Calculated properties

According to HSE06 on r2SCAN geometries, a Ga atom (bonded to 4 O; 3.47 Å from the defect) at an O vacancy holding one H (charge -1; as H on metal; the missing O was bonded to 2 Ga and 1 Zn; nearest metals Ga at 1.5 Å, Ga at 1.6 Å, Zn at 2.0 Å, Ga at 3.5 Å and Zn at 3.5 Å) in amorphous In-Ga-Zn oxide (In:Ga:Zn = 1:3:2) (remark: such values missed their lab check; a learned potential made the glass; metals trap two of the electrons, and in HSE06 such forms are almost never as stable as charge +1) has a gallium-71 quadrupolar coupling C_Q of 17.5 MHz.
According to LAK on r2SCAN geometries, a Ga atom (bonded to 5 O at 1.83 to 2.13 Å) in amorphous In-Ga oxide (In:Ga = 1:1) (defect-free, quenched sample 6) (remark: such values missed their lab check; a learned potential made the glass) has a gallium-71 quadrupolar coupling C_Q of -13.4 MHz.
At the r2SCAN level, a Ga atom (with a share of the trapped electrons; neighbours O at 1.89, 1.95 and 1.98 Å; nearest metal Ga at 2.64 Å; 1.38 Å from the defect) at an O vacancy (charge 0; the missing O was bonded to 3 Ga; nearest metals Ga at 1.4 Å, Ga at 1.5 Å, Ga at 2.8 Å, Ga at 3.4 Å and Ga at 3.6 Å) in amorphous GaZnO_x (Ga/Zn = 2/1) (remark: such values missed their lab check; a learned potential made the glass; includes a lasting rearrangement of the glass) shows a gallium-71 quadrupolar coupling C_Q of -22.3 MHz and an asymmetry parameter of the nuclear quadrupole interaction of 0.71.
At the r2SCAN with semicore states level, a Ga atom (bonded to 6 O at 1.90 to 2.17 Å) in amorphous InGaO_x (In/Ga = 3/1) (defect-free, quenched sample 7) (remark: such values missed their lab check; a learned potential made the glass) shows a gallium-71 quadrupolar coupling C_Q of -12.7 MHz.
At the LAK on r2SCAN geometries level, a Ga atom (bonded to 4 O at 1.82 to 1.89 Å) in amorphous InGaO_x (In/Ga = 1/2) (defect-free, quenched sample 5) (remark: such values missed their lab check; a learned potential made the glass) shows a gallium-71 quadrupolar coupling C_Q of -15.3 MHz.
At the r2SCAN with semicore states level, a Ga atom (bonded to 4 O at 1.82 to 1.88 Å) (the 3rd highest in coupling of 3 such) in amorphous InGaZnO_x (In/Ga/Zn molar ratio 1/4/1) (defect-free, quenched sample 4) (remark: such values missed their lab check; a learned potential made the glass) shows a gallium-71 quadrupolar coupling C_Q of 16.0 MHz.
According to HSE06 on r2SCAN geometries, a Ga atom (bonded to 4 O; 2.50 Å from the defect) at interstitial H (charge -1; as H on metal; nearest metals Ga at 1.6 Å, Ga at 2.3 Å, Ga at 2.5 Å, Ga at 2.7 Å and Ga at 3.0 Å) in amorphous In-Ga-Zn oxide (In:Ga:Zn = 2:3:1) (remark: such values missed their lab check; a learned potential made the glass; usually not the lowest form at this charge) has a gallium-71 quadrupolar coupling C_Q of 20.4 MHz.
At the r2SCAN with semicore states level, a Ga atom (bonded to 4 O at 1.81 to 1.87 Å) in Ga2O3 in the amorphous phase (defect-free, quenched sample 8) (remark: such values missed their lab check; a learned potential made the glass) shows a gallium-71 quadrupolar coupling C_Q of 17.0 MHz.
According to r2SCAN, a Ga atom (bonded to 4 O; 3.93 Å from the defect) at an O vacancy (charge +2; the missing O was bonded to 1 Ga and 2 Zn; nearest metals Zn at 1.8 Å, Ga at 1.9 Å, Zn at 2.2 Å, Ga at 3.1 Å and Zn at 3.4 Å) in amorphous GaZnO_x (Ga/Zn = 1/2) (remark: such values missed their lab check; a learned potential made the glass; includes a lasting rearrangement of the glass) has a gallium-71 quadrupolar coupling C_Q of 12.7 MHz and an asymmetry parameter of the nuclear quadrupole interaction of 0.51.
At the r2SCAN level, a Ga atom (bonded to 4 O; 3.57 Å from the defect) at interstitial H (charge -1; as H on metal; nearest metals In at 1.8 Å, Zn at 1.9 Å, Zn at 2.5 Å, Zn at 3.0 Å and Zn at 3.0 Å) in amorphous InGaZnO_x (In/Ga/Zn molar ratio 1/3/6) (remark: such values missed their lab check; a learned potential made the glass; usually not the lowest form at this charge) shows a gallium-71 quadrupolar coupling C_Q of -13.8 MHz and an asymmetry parameter of the nuclear quadrupole interaction of 0.52.
According to LAK on r2SCAN geometries, a Ga atom (bonded to 5 O at 1.88 to 1.98 Å) in amorphous Ga-Zn oxide (Ga:Zn = 5:1) (defect-free, quenched sample 3) (remark: such values missed their lab check; a learned potential made the glass) has a gallium-71 quadrupolar coupling C_Q of 24.7 MHz.
According to r2SCAN, a Ga atom (neighbours O at 1.80, 1.83 and 1.90 Å; H at 1.69 Å; nearest metal Zn at 2.87 Å; 1.6 Å from the defect) at an O vacancy holding one H (charge +1; as H on metal; the missing O was bonded to 2 In, 1 Ga and 1 Zn; nearest metals Ga at 1.6 Å, Zn at 2.1 Å, In at 2.4 Å, In at 2.5 Å and Ga at 3.2 Å) in amorphous InGaZnO_x (In/Ga/Zn molar ratio 4/1/1) (remark: such values missed their lab check; a learned potential made the glass) has a gallium-71 quadrupolar coupling C_Q of 23.0 MHz and an asymmetry parameter of the nuclear quadrupole interaction of 0.76.
According to HSE06 on r2SCAN geometries, a Ga atom (bonded to 4 O; 3.09 Å from the defect) at interstitial H (charge -1; as a hydroxyl; nearest metals Zn at 2.4 Å, Zn at 2.4 Å, In at 2.6 Å, In at 2.7 Å and Ga at 3.1 Å) in amorphous In-Ga-Zn oxide (In:Ga:Zn = 5:1:6) (remark: such values missed their lab check; a learned potential made the glass; it may ionize in a larger cell; metals trap two of the electrons, and in HSE06 such forms are almost never as stable as charge +1) has a gallium-71 quadrupolar coupling C_Q of 21.7 MHz.
At the HSE06 on r2SCAN geometries level, a Ga atom (neighbours O at 1.86, 1.90 and 1.93 Å; H at 1.54 Å; nearest metal Ga at 3.21 Å; 1.54 Å from the defect) at interstitial H (charge -1; as H on metal; nearest metals Ga at 1.5 Å, Ga at 2.6 Å, Ga at 2.8 Å, Ga at 3.4 Å and Zn at 3.4 Å) in amorphous InGaZnO_x (In/Ga/Zn molar ratio 1/2/1) (remark: such values missed their lab check; a learned potential made the glass; usually not the lowest form at this charge; includes a lasting rearrangement of the glass) shows a gallium-71 quadrupolar coupling C_Q of -29.3 MHz and an asymmetry parameter of the nuclear quadrupole interaction of 0.34.
At the HSE06 on r2SCAN geometries level, a Ga atom (bonded to 4 O; 3.50 Å from the defect) at interstitial H (charge -1; as H on metal; nearest metals Ga at 1.5 Å, Ga at 2.7 Å, Ga at 2.9 Å, In at 3.2 Å and Ga at 3.3 Å) in amorphous InGaO_x (In/Ga = 1/5) (remark: such values missed their lab check; a learned potential made the glass; usually not the lowest form at this charge; includes a lasting rearrangement of the glass) shows a gallium-71 quadrupolar coupling C_Q of 22.8 MHz.
At the HSE06 on r2SCAN geometries level, a Ga atom (neighbours O at 1.83, 1.87, 1.88 and 1.88 Å; nearest metal In at 3.07 Å; 2.28 Å from the defect) at an O vacancy (charge +2; the missing O was bonded to 2 In and 2 Ga; nearest metals Ga at 2.3 Å, Ga at 2.3 Å, In at 2.4 Å, In at 2.4 Å and In at 3.6 Å) in amorphous InGaO_x (In/Ga = 2/1) (remark: such values missed their lab check; a learned potential made the glass; the sign means little, as η is near 1) shows a gallium-71 quadrupolar coupling C_Q of 19.4 MHz and an asymmetry parameter of the nuclear quadrupole interaction of 0.93.
According to HSE06 on r2SCAN geometries, a Ga atom (neighbours O at 1.82, 1.87 and 1.90 Å; H at 1.65 Å; nearest metal In at 3.23 Å; 1.65 Å from the defect) at an O vacancy holding two H (charge +2; as one H on metal and a hydroxyl; the missing O was bonded to 2 In, 1 Ga and 1 Zn; nearest metals Zn at 1.8 Å, Ga at 1.9 Å, In at 2.8 Å, In at 2.8 Å and In at 3.2 Å) in amorphous InGaZnO_x (In/Ga/Zn molar ratio 3/2/1) (remark: such values missed their lab check; a learned potential made the glass) has a gallium-71 quadrupolar coupling C_Q of -17.1 MHz and an asymmetry parameter of the nuclear quadrupole interaction of 0.22.
At the r2SCAN level, a Ga atom (bonded to 4 O; 2.79 Å from the defect) at an O vacancy (charge +2; the missing O was bonded to 1 Ga and 2 Zn; nearest metals Zn at 2.5 Å, Zn at 2.5 Å, Ga at 2.8 Å, Ga at 3.1 Å and Ga at 3.4 Å) in amorphous GaZnO_x (Ga/Zn = 1/1) (remark: such values missed their lab check; a learned potential made the glass; includes a lasting rearrangement of the glass) shows a gallium-71 quadrupolar coupling C_Q of -19.3 MHz and an asymmetry parameter of the nuclear quadrupole interaction of 0.76.
At the HSE06 on r2SCAN geometries level, a Ga atom (bonded to 5 O; 3.89 Å from the defect) at an O vacancy (charge 0; the missing O was bonded to 2 In and 1 Zn; nearest metals In at 1.9 Å, Zn at 2.3 Å, Zn at 2.6 Å, In at 2.7 Å and Zn at 3.2 Å) in amorphous InGaZnO_x (In/Ga/Zn molar ratio 2/1/2) (remark: such values missed their lab check; a learned potential made the glass; it may ionize in a larger cell) shows a gallium-71 quadrupolar coupling C_Q of -19.0 MHz.
At the LAK on r2SCAN geometries level, a Ga atom (bonded to 4 O; to 5 O without the defect; 3.50 Å from the defect) at an O vacancy (charge +2; the missing O was bonded to 2 In and 1 Zn; nearest metals Zn at 2.4 Å, Zn at 2.6 Å, In at 2.7 Å, In at 3.0 Å and In at 3.1 Å) in amorphous In-Ga-Zn oxide (In:Ga:Zn = 2:1:3) (remark: such values missed their lab check; a learned potential made the glass) shows a gallium-71 quadrupolar coupling C_Q of -13.6 MHz.
According to HSE06 on r2SCAN geometries, a Ga atom (bonded to 4 O; 3.57 Å from the defect) at an O vacancy (charge 0; the missing O was bonded to 4 Zn; nearest metals Zn at 1.5 Å, Zn at 1.7 Å, Zn at 2.4 Å, Zn at 2.9 Å and Zn at 3.0 Å) in amorphous GaZnO_x (Ga/Zn = 1/5) (remark: such values missed their lab check; a learned potential made the glass; includes a lasting rearrangement of the glass; the sign means little, as η is near 1) has a gallium-71 quadrupolar coupling C_Q of 15.5 MHz.